Calculated properties

According to LAK ΔSCF on r2SCAN geometries, the metal atom (of those within 4 Å) whose 1s level changes most at an O vacancy (charge +2) in low-density amorphous InGaZnO₄ (5.53 g/cm³) (remark: not checked against measurements; a learned potential made the glass; without the cell's charged background, about 0.2 eV higher per unit of positive charge; some sites include a lasting rearrangement of the glass) has a mean Zn 2p core-level binding-energy shift over 9 Zn sites (relative to the Zn mean in the defect-free film) of 0.72 eV, a lowest Zn 2p chemical shift from the mean zinc binding energy in the defect-free film (9 sites where the atom is zinc) of -0.22 eV, a Zn 2p chemical shift with respect to the average Zn 2p binding energy in the defect-free film, highest of 9 sites where that atom is zinc of 1.14 eV and a Zn 2p core-level shift (CLS) averaged over the 6 sites with 3 O as bonded neighbours and referenced to the mean Zn binding energy in the defect-free film of 0.92 eV.
According to rev-vdW-DF2, SiH₃Cl/TaSi₂(101̄2) (Si termination, CH₃O precoverage 7.9 nm⁻²) (1.53 nm² of surface per periodic cell) (remark: the surface itself rearranges; an adsorbed state may be short-lived; it may split as it lands; the layer has a lower arrangement that the search missed; the search may have missed a lower arrangement of the layer; may include a further rebuilding of the surface) has a Bader charge on the adsorbate (net) of -0.72 e, an adsorption-induced work function shift Δφ of 0.07 eV and a largest harmonic frequency of the adsorbed species of 2132 cm-1.